rhombohedral BiFeO3, neutral point defect Fe_{Bi}, 30 atoms/cell by DFT-PBE -> net spin moment of the cell 5 μB, largest spin moment on one atom 3.641 μB
ordered WS0.5Se1.5 (No. 164), neutral point defect V_{W} (next to 6 Se), 36 atoms/cell by DFT (LDA) (remark: doubtful) -> net spin moment of the cell 0.290 μB, largest spin moment on one atom 0.047 μB
Al6P5As (No. 156), neutral point defect V_{P} (site 2 of 5), 36 atoms/cell by DFT-PBEsol (remark: doubtful: the moment doesn't fit the electron count, so bands are partly filled on this k-mesh) -> net spin moment of the cell 0.876 μB, largest spin moment on one atom 0.050 μB
AuAlC2N4 (No. 12), point defect B_{C}, x_B = 16.7% by mBJ (remark: doubtful) -> net spin moment of the cell 0.037 μB, largest spin moment on one atom 0.008 μB
magnesium vanadium oxide MgV2O6 (No. 12), neutral point defect v_{V}, 27 atoms/cell by DFT-r2SCAN -> net spin moment of the cell 1 μB, largest spin moment on one atom 0.838 μB
ordered Ga0.5In0.5Sb (No. 156), neutral point defect Sb_{In}, 36 atoms/cell by PBE+D3(BJ) (remark: doubtful) -> net spin moment of the cell 0.247 μB, largest spin moment on one atom 0.065 μB
ordered Cd0.5Zn0.5Se (No. 115), neutral point defect V_{Cd}, 32 atoms/cell by DFT (LDA) (remark: doubtful: the moment doesn't fit the electron count, so bands are partly filled on this k-mesh) -> net spin moment of the cell 0.712 μB, largest spin moment on one atom 0.044 μB
ordered Mg0.25Zn0.75O (No. 6), point defect Ni_{Zn} (site 2 of 6), sublattice concentration 1/12 by DFT-PBEsol -> net spin moment of the cell 2.062 μB, largest spin moment on one atom 1.531 μB
grattarolaite (Fe3PO7), neutral point defect V_{O} (3-fold site), 33 atoms/cell by DFT-PBE (remark: not the ground state) -> net spin moment of the cell 43 μB, largest spin moment on one atom 4.006 μB
ordered ThNBr0.5Cl0.5 (No. 11), point defect Se_{Br}, sublattice concentration 1/4 by DFT-r2SCAN -> net spin moment of the cell 1 μB, largest spin moment on one atom 0.403 μB
CuAu-ordered GaP0.5As0.5, neutral point defect Ga_{As}, 32 atoms/cell by DFT-PBEsol (remark: doubtful: the moment doesn't fit the electron count, so bands are partly filled on this k-mesh) -> net spin moment of the cell 0.885 μB, largest spin moment on one atom 0.132 μB
ordered Sn0.2Si0.8C (No. 160), point defect N_{C} (site 3 of 5), x_N = 20% by DFT-r2SCAN (remark: doubtful) -> net spin moment of the cell 0.235 μB, largest spin moment on one atom 0.061 μB
ordered In0.8Ga0.2P0.6As0.4 (No. 8), neutral point defect P_{In} (site 1 of 4), 30 atoms/cell by PBEsol+D3(BJ) -> net spin moment of the cell 0.000 μB, largest spin moment on one atom 0.000 μB
gold scandium oxide AuScO2 (No. 166), point defect Pb_{Sc}, sublattice concentration 1/7 by DFT-r2SCAN (remark: doubtful) -> net spin moment of the cell 0.998 μB
SnSiC2 (P3m1), neutral Sn vacancy (site 1 of 3), 36-atom cell by DFT-PBE (remark: doubtful: the moment doesn't fit the electron count, so bands are partly filled on this k-mesh) -> net spin moment of the cell 2.246 μB, largest spin moment on one atom 0.223 μB
Al6P5N (No. 157), neutral point defect H_{i}, 36 atoms/cell by PBE+D3(BJ) (remark: doubtful: the moment doesn't fit the electron count, so bands are partly filled on this k-mesh) -> net spin moment of the cell 0.853 μB, largest spin moment on one atom 0.214 μB